TASK on r²SCAN+rVV10 geometries gives 2H-WSe2 (P63/mmc) with F on 2.08% of the Se sites (6.7×10²⁰ cm⁻³) (bulk layered crystal, periodic array of neutral dopants, at the undoped r2SCAN+rVV10 lattice, site symmetry m, no spin-orbit coupling) (remark: not checked against measurements; another form is close in energy, and other methods may prefer it) an energy of the conduction valley at 0.25 of the way from K to H relative to the band edge in the undoped host of 0.097 eV, a doping-induced change in the energy of the conduction valley at 0.25 of the way along K→H relative to the CBM of -0.012 eV, a depth of the K valence valley below the VBM, undoped host of 0.222 eV and a change in the K-point valence valley depth below the VBM due to doping of 0.010 eV.